r2SCAN meta-GGA predicts that NiAs-type MnSe has a magnetic moment per atom of 0.00 μB/atom.

r2SCAN meta-GGA predicts that tetragonal Ni<sub>3</sub>Pt<sub>4</sub>Ga (I4/mmm) has a heat of formation of -0.29 eV/atom.

r2SCAN, with independent particles predicts that tetragonal Ti<sub>5</sub>FeSb<sub>2</sub> (I4/mcm) has a k<sub>film</sub>(365 nm) of 2.60 and an optical constant n of the film at a wavelength of 365 nm of 2.61.

r2SCAN+rVV10 gives trigonal Mg<sub>2</sub>In<sub>2</sub>Se<sub>5</sub> (P-3m1) a LTC in the direction of easiest heat flow at room temperature from the phonon Boltzmann equation at the r2SCAN level of 4.84 W/(m·K).

r2SCAN meta-GGA gives monoclinic Fe<sub>3</sub>Si<sub>2</sub>O<sub>8</sub> (P2<sub>1</sub>/c) a heat of formation of -2.19 eV/atom.

r2SCAN meta-GGA gives rhombohedral La<sub>2</sub>Al<sub>17</sub> (R-3m) a magnetic moment per atom of 0.00 μB/atom.

r2SCAN meta-GGA predicts that monoclinic SrGe<sub>4</sub>O<sub>9</sub> (C2) has a calculated min. direct gap of 3.85 eV.

r2SCAN+rVV10 predicts that orthorhombic Ga<sub>2</sub>SeS (Pnma) has a magnetic moment per atom of 0.00 μB/atom.

r2SCAN meta-GGA gives the (10-11) facet of Ta<sub>2</sub>GaC MAX phase (P6<sub>3</sub>/mmc) a surface formation energy of 2.33 J m⁻².

HSE06 hybrid DFT predicts that BaMgTe2O7 (Ama2) has a calculated min. direct gap of 3.95 eV, a density ρ of 5.62 g cm⁻³ and an energy above the convex hull of competing phases of -1 meV atom⁻¹.

r2SCAN+D4 predicts that kaolinite Al<sub>2</sub>Si<sub>2</sub>O<sub>5</sub>(OH)<sub>4</sub> has a magnetic moment per atom of 0.00 μB/atom.

r2SCANh, of the electrons alone, at long wavelengths gives chalcopyrite CuBSe<sub>2</sub> (I-42d) a birefringence magnitude of 0.032 and a refractive index of 2.838.